| crystal | case | method | remark | nearest surface Mo distance from adsorbate O [Å] | oxygen–hydrogen bond length in the adsorbate [Å] |
|---|---|---|---|---|---|
| OH on the (321) surface of molybdenum precovered with 3.0 (CH3)3CN species per nm² | slab cell with a surface area of 1.67 nm² | rev-vdW-DF2 | the layer has a lower arrangement that the search missed; the search may have missed a lower arrangement of the layer | 2.05 | 0.97 |